Calculated properties

Crystal & Space group & Case & Functional & Result \\
\hline
La2Pd2In & P4/mbm & - & r2SCAN & cell length a 7.931 Å; lattice constant c 3.955 Å; crystal density 8.082 g/cc; average nearest-neighbor distance 2.951 Å \\
Ba2AuCuAs2 & P-6m2 & at 8 GPa & r2SCAN & cell length a 4.352 Å; lattice constant c 8.657 Å; crystal density 8.010 g/cc; average nearest-neighbor distance 2.773 Å; minimum first-shell distance around Ba 3.295 Å; maximum distance from Ba to its first-shell neighbors 3.338 Å \\
AlLaO6P2 & R-3m, No. 166 & - & HSE06 & cell length a 5.081 Å; lattice constant c 15.42 Å; crystal density 4.679 g/cc; average nearest-neighbor distance 1.748 Å; minimum first-shell distance around Al 1.907 Å; maximum distance from Al to its first-shell neighbors 1.907 Å \\
HfSe3 & Cmcm, No. 63 & ε_biax = +0.5% in the (010) plane & HSE06+D3 & cell length a 5.392 Å; unit cell dimension b 19.28 Å; lattice constant c 3.729 Å; crystal density 7.116 g/cc; average nearest-neighbor distance 2.522 Å; minimum first-shell distance around Hf 2.699 Å \\